{"compound": "c-boron nitride", "system": "Kᵢ center", "method": "r2SCAN meta-GGA", "remark": "this charge state isn't settled", "potassium Bader net charge at a total defect charge of -1 [e]": 0.49}